First-principles data

With PBE0-D3(BJ)/SMD//B3LYP-D4 with 12 explicit outer waters, we obtain for the binding of the C<sub>2</sub>H<sub>3</sub>O<sub>2</sub>⁻ anion to [Ba(H<sub>2</sub>O)<sub>9</sub>]²⁺ yielding [Ba(C<sub>2</sub>H<sub>3</sub>O<sub>2</sub>)(H<sub>2</sub>O)<sub>8</sub>]⁺ + H<sub>2</sub>O in water (ligand, in any protonation state: acetate) (remark: the same calculation in ωB97M-V/SMD missed its lab check; the method's mean absolute error on like measurements is 3.3 log units) a log K for binding at 25 °C of 4.0.